Calculated properties

Diffusion of interstitial O in Ta4N5 (I4/m, tetragonal) (highest-energy transition state for [001] diffusion, O with 1 N nearest neighbours, displaced host N) was studied in DFT-r2SCAN, where its energy ħω of the lower of the two O modes transverse to the diffusion path (frozen lattice) equals 79 meV and its higher O vibrational frequency ħω normal to the jump path in a rigid host lattice equals 109 meV.